Crystal, Space group, Case, Method, Remark, Result, experiment
ordered Si2.5Ge0.5N4, Pm, -, LDA, -, harmonic mean of the directional hole effective masses 1.028 m0, -
Sc3PO7, R3m, -, GGA-PBEsol, -, harmonic mean of the directional hole effective masses 2.886 m0, -
SnBaP2O8, C2/m, -3% uniaxial strain along [010], vdW-DF-C09, doubtful, harmonic mean of the directional hole effective masses 1.868 m0, -
PbSnI6, R3, -1.6% uniaxial strain along [11-20], rev-vdW-DF2, -, harmonic mean of the directional hole effective masses 0.894 m0; strain energy per atom 0.486 meV atom⁻¹; axial stress under uniaxial loading (tensile positive) -0.231 GPa, -
PtSnS4, C2/m, +3% biaxial strain in the (001) plane, PBE+D3(BJ), -, harmonic mean of the directional hole effective masses 0.749 m0; strain energy per atom 11.75 meV atom⁻¹; average of the two in-plane principal stresses (tension taken as positive) 2.955 GPa, -
Ti2Pb4Sb2O13, Imm2, -, LDA, doubtful, harmonic mean of the directional hole effective masses 0.857 m0, -
cubic diamond (C), -, -1% biaxial strain in the (001) plane, GFN1-xTB (tight binding), -, harmonic mean of the directional hole effective masses 0.417 m0; strain energy per atom 4.259 meV atom⁻¹; average of the two in-plane principal stresses (tension taken as positive) -12.44 GPa, "unstrained C (diamond, Fd-3m): hole mass 0.75 m_e (298 K)"
TiO2(B), -, -1.2% biaxial strain in the (010) plane, optB88-vdW, -, harmonic mean of the directional hole effective masses 3.402 m0; strain energy per atom 3.531 meV atom⁻¹; average of the two in-plane principal stresses (tension taken as positive) -4.000 GPa, "unstrained TiO2 (anatase, I41/amd): hole mass 0.8 m_e (298 K)"
WTiO5, Pmn21, -1.5% biaxial strain in the (100) plane, GGA-PBE, -, harmonic mean of the directional hole effective masses 2.179 m0; strain energy per atom 5.099 meV atom⁻¹; average of the two in-plane principal stresses (tension taken as positive) -3.880 GPa, -
Zn3InAlO6, R3m, -, r²SCAN, -, harmonic mean of the directional hole effective masses 0.962 m0, -
GeSi2N4, P21/m, +1.6% uniaxial strain along [001], GGA-PBE, -, harmonic mean of the directional hole effective masses 1.203 m0; strain energy per atom 2.487 meV atom⁻¹; axial stress under uniaxial loading (tensile positive) 4.566 GPa, -
SnZrO4, Cmmm, -, PW91, -, harmonic mean of the directional hole effective masses 1.620 m0, -
NbYO4, P21, -, r²SCAN, doubtful, harmonic mean of the directional hole effective masses 2.007 m0, -
Al3Ga4As7, R3m, -, LDA, -, harmonic mean of the directional hole effective masses 0.137 m0, -
Cs2LiScCl6, R-3m, -, GGA-PBEsol, -, harmonic mean of the directional hole effective masses 1.627 m0, -
Li3SbS4, I-43m, -, GGA-PBEsol, -, harmonic mean of the directional hole effective masses 0.669 m0, -
Li2TaNbO6, R-3, -, r²SCAN, -, harmonic mean of the directional hole effective masses 1.863 m0, -
ordered Si0.75Ge0.25O2, C2/m, -, GGA-PBEsol, -, harmonic mean of the directional hole effective masses 1.257 m0, -
marcasite RuP2, -, -, r²SCAN, doubtful, harmonic mean of the directional hole effective masses 0.340 m0, -
ordered Ge0.5Si0.5O2, C2, +0.75% biaxial strain in the (001) plane, GGA-PBE, doubtful, harmonic mean of the directional hole effective masses 3.485 m0, -
Ca3Mn2O7, Cmcm, -1.2% biaxial strain in the (001) plane, LDA, doubtful: the gap is so narrow that the bands may be inverted, harmonic mean of the directional hole effective masses 2.132 m0, -
B1 PbSe, -, -, PW91, -, harmonic mean of the directional hole effective masses 0.125 m0, hole mass 0.34 m_e (halite)
beta-GaN, -, -, SCAN, -, harmonic mean of the directional hole effective masses 0.364 m0, "GaN (hexagonal, P63mc): hole mass 0.6 m_e (298 K)"
ordered In0.25Ga0.375Al0.375N, Cm, -, GGA-PBE, -, harmonic mean of the directional hole effective masses 0.528 m0, -